{"compound": "monoclinic Mo3Se5Te", "space_group": "Cm", "method": "r²SCAN+D3(BJ)", "hole eff. mass (directional harmonic avg.) [m_e]": 0.987}